DFT results

Within r²SCAN, Ga₂VO₄ (Imma) is found to have a magnetization M of 0.0 μB per atom.

BaAgZn (P-6m2) was studied in r²SCAN, where its ΔEf equals -0.2 eV atom⁻¹.

Within AMSET, without screening, in r2SCAN with spin-orbit coupling, stannum indium sulfide (R3m) (temperature: 600, carriers: holes, doping: 19) is found to have an AMSET-calculated hole mobility μh at 600 K of 1 cm²/Vs, a Seebeck coefficient calculated with AMSET at 600 K and a hole concentration of 10¹⁹ cm⁻³ of 610 uV/K and a maximum p-type power factor at 600 K from AMSET of 7.0 μW/(cm K²).

Within r2SCAN, from the optical spectrum, Ti₅Si₃B (P6₃/mcm) is found to have a Drude plasma energy ħω_p of 3.02 eV.

The (001) surface of Sc5GeS4 (I4/m) was studied in r²SCAN, where its work function Φ equals 3.1 eV.

Within AMSET, without screening, in r2SCAN with spin-orbit coupling, rubidium tungstate (C2/m) (temperature: 900, carriers: electrons, doping: 19) is found to have an n-type carrier mobility at 900 K computed with AMSET of 2 cm²/Vs, an AMSET-predicted Seebeck coefficient α at 900 K for 10¹⁹ cm⁻³ electron doping of -372 uV/K and a (S²σ)_max (n-type, T = 900 K, AMSET) of 0.8 μW/(cm K²).

Within r2SCAN+U, LiMn₂O(PO₄)₂ (Pnma) is found to have a magnetization M of 0.0 μB per atom.

Measurements on Cu3Al (bcc, Im-3m) find a Young's modulus of 81.4 GPa (polycrystal, 873 K). Within r²SCAN, D0a Cu₃Al is found to have a G of 53 GPa and an elastic modulus of 143 GPa.